First-principles data

crystal & case & functional & remark & stable charge with the Fermi level at the VBM of Si [e] & stable charge with the Fermi level at the CBM of Si [e] \\
\hline
N on Si's site near the interface of SiO2 on Si(001) (model 3) & z = 7.3 Å into Si, with z = 0 at interface 1 & r2SCAN meta-GGA & one site in one model; shallow levels aren't counted & 1 & -1 \\
H_i close to the Si(001)–Al2O3 boundary & 1.0 Å inside a-Al2O3, from interface 2, the lower Si(001)/a-Al2O3 interface, bonded to 1 O in the +1 charge state and to 1 Si in the -1 state & HISS & one site in one model; shallow levels aren't counted; its depth differs with its charge & 1 & -1 \\
near-interface V_O in a Hf0.5Zr0.5O2/SiO2/Si(001) heterostructure & 2.7 Å into the amorphous SiO2 from interface 2, the first interface of SiO2 with Hf0.5Zr0.5O2, at a site bonded to 2 Si & HSE06 hybrid DFT & one site in one model; shallow levels aren't counted & 2 & 0.00 \\
Si vacancy near the interface of HfO2/SiO2 on Si (110) & on the Si side, 6.5 Å from interface 1 (SiO2 on the top (110) face of Si), site with 4 Si nearest neighbors & HISS & one site in one model; shallow levels aren't counted; a nearby site is lower; a lower state of another sort isn't counted; a broken-symmetry spin state & 1 & -2 \\